crystal, symmetry, case, method, remark, result
Cd3SeTe2, Imm2, "(0 1 0) face, 13.8 Å film", PBEsol, doubtful: it includes the strain energy of another functional's geometry, surface formation energy 0.27 J/m2
cotunnite (PbCl2), Pnma, "In dopant on a Pb site, 1 in 8", PBEsol, -, net magnetic moment of the simulation cell (spin only) 0.999 μ_B; largest local magnetic moment (spin contribution) 0.390 μ_B
rock-salt ScSb, Fm-3m, -, LDA, -, D(E) averaged from about 0.4 eV below to about 0.4 eV above E_F 0.216 states/eV per atom
TiTaSi4, P2/c, "(0 0 1) face, 8.3 Å film", PBEsol, -, mean nearest-neighbour (NN) spacing 2.505 angstrom; slab thickness between the outermost nuclei 7.298 angstrom; shortest interatomic distance 2.471 angstrom